First-principles data

formula	case	method	remark	ΔE<sub>B</sub>(In 3d) with respect to the pristine-film In average [eV]
InGaZnO<sub>4</sub> (amorphous, low density, 4.75 g/cm³)	In atom (with a share of the trapped electrons; neighbours O at 2.11, 2.21, 2.24 and 2.25 Å; nearest metal Zn at 2.58 Å; 1.52 Å from the defect) at an O vacancy (charge 0; the missing O was bonded to 1 In, 1 Ga and 1 Zn; nearest metals In at 1.5 Å, Zn at 1.7 Å, Ga at 2.7 Å, Zn at 2.9 Å and Zn at 3.5 Å)	HSE06 ΔSCF on r2SCAN geometries	not checked against measurements; a learned potential made the glass; includes a lasting rearrangement of the glass	-1.17